According to scalar-relativistic Hartree-Fock, a pair of neutral Ni and In atoms in vacuum (lowest-energy electronic solution found, head-on encounter, energy as ECM) (remark: not checked against measurements) has a turning-point distance for a collision energy of 3 eV of 2.026 Å, a turning-point distance for a collision energy of 10 eV of 1.677 Å, a turning-point distance for a collision energy of 30 eV of 1.392 Å, a turning-point distance for a collision energy of 100 eV of 1.106 Å, a turning-point distance for a collision energy of 300 eV of 0.855 Å and a turning-point distance for a collision energy of 1000 eV of 0.617 Å. At the scalar-relativistic CCSD(T) level, a pair of neutral Rb and Zr atoms in vacuum (lowest-energy electronic solution found, head-on encounter, energy as ECM) (remark: not checked against measurements) shows a turning-point distance for a collision energy of 1 eV of 2.417 Å, a turning-point distance for a collision energy of 3 eV of 2.132 Å, a turning-point distance for a collision energy of 10 eV of 1.811 Å, a turning-point distance for a collision energy of 30 eV of 1.510 Å, a turning-point distance for a collision energy of 100 eV of 1.184 Å and a turning-point distance for a collision energy of 300 eV of 0.905 Å. At the scalar-relativistic ωB97M-V level, an isolated pair of neutral Br and Pb atoms (lowest electronic state found, head-on collision, by centre-of-mass energy) (remark: not checked against measurements; lacks spin-orbit coupling, which matters here) shows a turning-point distance for a collision energy of 1 eV of 1.986 Å, a turning-point distance for a collision energy of 3 eV of 1.906 Å, a turning-point distance for a collision energy of 10 eV of 1.735 Å, a turning-point distance for a collision energy of 30 eV of 1.506 Å and a turning-point distance for a collision energy of 100 eV of 1.216 Å. At the scalar-relativistic CCSD(T) level, a pair of neutral C and Cl atoms in vacuum (lowest-energy electronic solution found, head-on encounter, energy as ECM) (remark: not checked against measurements) shows a turning-point distance for a collision energy of 1000 eV of 0.308 Å and a turning-point distance for a collision energy of 3000 eV of 0.1786 Å. At the scalar-relativistic MP2 level, an isolated pair of neutral Co atoms (lowest electronic state found, head-on collision, by centre-of-mass energy) (remark: not checked against measurements) shows a turning-point distance for a collision energy of 100 eV of 0.910 Å, a turning-point distance for a collision energy of 300 eV of 0.712 Å, a turning-point distance for a collision energy of 1000 eV of 0.520 Å and a turning-point distance for a collision energy of 3000 eV of 0.3695 Å. At the scalar-relativistic CCSD(T) level, a pair of neutral K and W atoms in vacuum (lowest-energy electronic solution found, head-on encounter, energy as ECM) (remark: not checked against measurements) shows a turning-point distance for a collision energy of 300 eV of 0.841 Å and a turning-point distance for a collision energy of 1000 eV of 0.606 Å. At the scalar-relativistic LDA level, a pair of neutral Ca and Pb atoms in vacuum (lowest-energy electronic solution found, head-on encounter, energy as ECM) (remark: not checked against measurements; lacks spin-orbit coupling, which matters here) shows a turning-point distance for a collision energy of 1 eV of 2.200 Å, a turning-point distance for a collision energy of 3 eV of 2.037 Å, a turning-point distance for a collision energy of 10 eV of 1.758 Å, a turning-point distance for a collision energy of 30 eV of 1.477 Å and a turning-point distance for a collision energy of 100 eV of 1.162 Å. At the scalar-relativistic Hartree-Fock level, a pair of neutral Ne and I atoms in vacuum (lowest-energy electronic solution found, head-on encounter, energy as ECM) (remark: not checked against measurements) shows a turning-point distance for a collision energy of 1000 eV of 0.506 Å and a turning-point distance for a collision energy of 3000 eV of 0.336 Å. At the scalar-relativistic r2SCAN level, a pair of neutral Ne and Hf atoms in vacuum (lowest-energy electronic solution found, head-on encounter, energy as ECM) (remark: not checked against measurements; lacks spin-orbit coupling, which matters here) shows a turning-point distance for a collision energy of 1 eV of 2.042 Å, a turning-point distance for a collision energy of 3 eV of 1.747 Å, a turning-point distance for a collision energy of 10 eV of 1.460 Å, a turning-point distance for a collision energy of 30 eV of 1.211 Å, a turning-point distance for a collision energy of 100 eV of 0.936 Å and a turning-point distance for a collision energy of 300 eV of 0.713 Å. According to scalar-relativistic MP2, a pair of neutral O and Y atoms in vacuum (lowest-energy electronic solution found, head-on encounter, energy as ECM) (remark: not checked against measurements) has a turning-point distance for a collision energy of 1000 eV of 0.4303 Å. At the scalar-relativistic Hartree-Fock level, a pair of neutral H and Zn atoms in vacuum (lowest-energy electronic solution found, head-on encounter, energy as ECM) (remark: not checked against measurements) shows a turning-point distance for a collision energy of 1 eV of 1.188 Å, a turning-point distance for a collision energy of 3 eV of 1.062 Å, a turning-point distance for a collision energy of 10 eV of 0.858 Å, a turning-point distance for a collision energy of 30 eV of 0.638 Å, a turning-point distance for a collision energy of 100 eV of 0.4272 Å and a turning-point distance for a collision energy of 300 eV of 0.2838 Å. At the scalar-relativistic PBE0 level, a pair of neutral Al and Sn atoms in vacuum (lowest-energy electronic solution found, head-on encounter, energy as ECM) (remark: not checked against measurements) shows a turning-point distance for a collision energy of 1000 eV of 0.536 Å. According to scalar-relativistic r2SCAN, an isolated neutral Au–Au atom pair (lowest-energy electronic solution found, head-on encounter, energy as ECM) (remark: not checked against measurements) has a turning-point distance for a collision energy of 1 eV of 1.999 Å, a turning-point distance for a collision energy of 3 eV of 1.919 Å, a turning-point distance for a collision energy of 10 eV of 1.761 Å, a turning-point distance for a collision energy of 30 eV of 1.555 Å, a turning-point distance for a collision energy of 100 eV of 1.292 Å and a turning-point distance for a collision energy of 300 eV of 1.041 Å. At the scalar-relativistic Hartree-Fock level, a pair of neutral Co and La atoms in vacuum (lowest-energy electronic solution found, head-on encounter, energy as ECM) (remark: not checked against measurements) shows a turning-point distance for a collision energy of 10 eV of 1.656 Å, a turning-point distance for a collision energy of 30 eV of 1.339 Å, a turning-point distance for a collision energy of 100 eV of 1.074 Å, a turning-point distance for a collision energy of 300 eV of 0.859 Å, a turning-point distance for a collision energy of 1000 eV of 0.630 Å and a turning-point distance for a collision energy of 3000 eV of 0.4525 Å. At the scalar-relativistic CCSD(T) level, an isolated pair of neutral Ne and Rb atoms (lowest electronic state found, head-on collision, by centre-of-mass energy) (remark: not checked against measurements) shows a turning-point distance for a collision energy of 1 eV of 2.155 Å, a turning-point distance for a collision energy of 3 eV of 1.867 Å, a turning-point distance for a collision energy of 10 eV of 1.546 Å, a turning-point distance for a collision energy of 30 eV of 1.230 Å, a turning-point distance for a collision energy of 100 eV of 0.906 Å and a turning-point distance for a collision energy of 300 eV of 0.681 Å. At the scalar-relativistic PBE0 level, a pair of neutral Ga and Pt atoms in vacuum (lowest-energy electronic solution found, head-on encounter, energy as ECM) (remark: not checked against measurements) shows a turning-point distance for a collision energy of 300 eV of 0.898 Å, a turning-point distance for a collision energy of 1000 eV of 0.668 Å and a turning-point distance for a collision energy of 3000 eV of 0.4943 Å. According to scalar-relativistic PBE0, an isolated pair of neutral As and Pt atoms (lowest electronic state found, head-on collision, by centre-of-mass energy) (remark: not checked against measurements; lacks spin-orbit coupling, which matters here) has a turning-point distance for a collision energy of 1 eV of 1.742 Å, a turning-point distance for a collision energy of 3 eV of 1.685 Å, a turning-point distance for a collision energy of 10 eV of 1.560 Å, a turning-point distance for a collision energy of 30 eV of 1.383 Å and a turning-point distance for a collision energy of 100 eV of 1.148 Å. According to scalar-relativistic CCSD(T), a pair of neutral Se and Ta atoms in vacuum (lowest-energy electronic solution found, head-on encounter, energy as ECM) (remark: not checked against measurements; lacks spin-orbit coupling, which matters here) has a turning-point distance for a collision energy of 1 eV of 1.768 Å, a turning-point distance for a collision energy of 3 eV of 1.716 Å, a turning-point distance for a collision energy of 10 eV of 1.596 Å, a turning-point distance for a collision energy of 30 eV of 1.411 Å, a turning-point distance for a collision energy of 100 eV of 1.147 Å and a turning-point distance for a collision energy of 300 eV of 0.904 Å. At the scalar-relativistic PBE0 level, an isolated pair of neutral Mo and Ru atoms (lowest electronic state found, head-on collision, by centre-of-mass energy) (remark: not checked against measurements) shows a turning-point distance for a collision energy of 1 eV of 1.654 Å, a turning-point distance for a collision energy of 3 eV of 1.600 Å, a turning-point distance for a collision energy of 10 eV of 1.484 Å, a turning-point distance for a collision energy of 30 eV of 1.326 Å, a turning-point distance for a collision energy of 100 eV of 1.111 Å and a turning-point distance for a collision energy of 300 eV of 0.903 Å. At the scalar-relativistic LDA level, an isolated pair of neutral Li and F atoms (lowest electronic state found, head-on collision, by centre-of-mass energy) (remark: not checked against measurements) shows a turning-point distance for a collision energy of 1 eV of 0.997 Å, a turning-point distance for a collision energy of 3 eV of 0.958 Å, a turning-point distance for a collision energy of 10 eV of 0.861 Å, a turning-point distance for a collision energy of 30 eV of 0.704 Å, a turning-point distance for a collision energy of 100 eV of 0.4555 Å and a turning-point distance for a collision energy of 300 eV of 0.2929 Å. According to scalar-relativistic ωB97M-V, an isolated pair of neutral Kr and Hg atoms (lowest electronic state found, head-on collision, by centre-of-mass energy) (remark: not checked against measurements) has a turning-point distance for a collision energy of 1000 eV of 0.713 Å and a turning-point distance for a collision energy of 3000 eV of 0.519 Å. According to scalar-relativistic MP2, a pair of neutral V and Re atoms in vacuum (lowest-energy electronic solution found, head-on encounter, energy as ECM) (remark: not checked against measurements; lacks spin-orbit coupling, which matters here; far from CCSD(T), as second order isn't enough) has a turning-point distance for a collision energy of 1 eV of 1.408 Å, a turning-point distance for a collision energy of 3 eV of 1.387 Å, a turning-point distance for a collision energy of 10 eV of 1.327 Å and a turning-point distance for a collision energy of 30 eV of 1.215 Å. At the scalar-relativistic r2SCAN level, a pair of neutral Mo and I atoms in vacuum (lowest-energy electronic solution found, head-on encounter, energy as ECM) (remark: not checked against measurements) shows a turning-point distance for a collision energy of 1 eV of 2.048 Å, a turning-point distance for a collision energy of 3 eV of 1.960 Å, a turning-point distance for a collision energy of 10 eV of 1.782 Å, a turning-point distance for a collision energy of 30 eV of 1.549 Å, a turning-point distance for a collision energy of 100 eV of 1.248 Å and a turning-point distance for a collision energy of 300 eV of 0.971 Å. According to scalar-relativistic CCSD(T), an isolated pair of neutral Xe and Ba atoms (lowest electronic state found, head-on collision, by centre-of-mass energy) (remark: not checked against measurements) has a turning-point distance for a collision energy of 1 eV of 2.932 Å, a turning-point distance for a collision energy of 3 eV of 2.559 Å, a turning-point distance for a collision energy of 10 eV of 2.158 Å, a turning-point distance for a collision energy of 30 eV of 1.794 Å, a turning-point distance for a collision energy of 100 eV of 1.396 Å and a turning-point distance for a collision energy of 300 eV of 1.054 Å. According to scalar-relativistic PBE0, a pair of neutral Mg and Se atoms in vacuum (lowest-energy electronic solution found, head-on encounter, energy as ECM) (remark: not checked against measurements) has a turning-point distance for a collision energy of 1 eV of 1.771 Å, a turning-point distance for a collision energy of 3 eV of 1.672 Å, a turning-point distance for a collision energy of 10 eV of 1.473 Å, a turning-point distance for a collision energy of 30 eV of 1.209 Å, a turning-point distance for a collision energy of 100 eV of 0.910 Å and a turning-point distance for a collision energy of 300 eV of 0.689 Å. At the scalar-relativistic CCSD(T) level, a pair of neutral He and Bi atoms in vacuum (lowest-energy electronic solution found, head-on encounter, energy as ECM) (remark: not checked against measurements) shows a turning-point distance for a collision energy of 300 eV of 0.500 Å, a turning-point distance for a collision energy of 1000 eV of 0.3156 Å and a turning-point distance for a collision energy of 3000 eV of 0.1904 Å. At the scalar-relativistic r2SCAN level, a pair of neutral Fe and Nb atoms in vacuum (lowest-energy electronic solution found, head-on encounter, energy as ECM) (remark: not checked against measurements) shows a turning-point distance for a collision energy of 1000 eV of 0.594 Å and a turning-point distance for a collision energy of 3000 eV of 0.413 Å. At the scalar-relativistic Hartree-Fock level, a pair of neutral Fe and Ni atoms in vacuum (lowest-energy electronic solution found, head-on encounter, energy as ECM) (remark: not checked against measurements) shows a turning-point distance for a collision energy of 3 eV of 1.967 Å, a turning-point distance for a collision energy of 10 eV of 1.538 Å, a turning-point distance for a collision energy of 30 eV of 1.226 Å, a turning-point distance for a collision energy of 100 eV of 0.937 Å, a turning-point distance for a collision energy of 300 eV of 0.717 Å and a turning-point distance for a collision energy of 1000 eV of 0.521 Å. According to scalar-relativistic LDA, a pair of neutral Sn and Ta atoms in vacuum (lowest-energy electronic solution found, head-on encounter, energy as ECM) (remark: not checked against measurements) has a turning-point distance for a collision energy of 300 eV of 0.979 Å, a turning-point distance for a collision energy of 1000 eV of 0.736 Å and a turning-point distance for a collision energy of 3000 eV of 0.543 Å. According to scalar-relativistic MP2, a pair of neutral P and Ta atoms in vacuum (lowest-energy electronic solution found, head-on encounter, energy as ECM) (remark: not checked against measurements; lacks spin-orbit coupling, which matters here) has a turning-point distance for a collision energy of 1 eV of 1.671 Å, a turning-point distance for a collision energy of 3 eV of 1.621 Å, a turning-point distance for a collision energy of 10 eV of 1.499 Å, a turning-point distance for a collision energy of 30 eV of 1.300 Å and a turning-point distance for a collision energy of 300 eV of 0.802 Å. According to scalar-relativistic PBE0, a pair of neutral Xe and Ta atoms in vacuum (lowest-energy electronic solution found, head-on encounter, energy as ECM) (remark: not checked against measurements; lacks spin-orbit coupling, which matters here) has a turning-point distance for a collision energy of 1 eV of 2.486 Å, a turning-point distance for a collision energy of 3 eV of 2.209 Å, a turning-point distance for a collision energy of 10 eV of 1.903 Å, a turning-point distance for a collision energy of 30 eV of 1.611 Å and a turning-point distance for a collision energy of 100 eV of 1.289 Å. At the scalar-relativistic LDA level, a pair of neutral H and Mg atoms in vacuum (lowest-energy electronic solution found, head-on encounter, energy as ECM) (remark: not checked against measurements) shows a turning-point distance for a collision energy of 1 eV of 1.185 Å, a turning-point distance for a collision energy of 3 eV of 1.067 Å, a turning-point distance for a collision energy of 10 eV of 0.850 Å, a turning-point distance for a collision energy of 30 eV of 0.587 Å, a turning-point distance for a collision energy of 100 eV of 0.3433 Å and a turning-point distance for a collision energy of 300 eV of 0.2044 Å.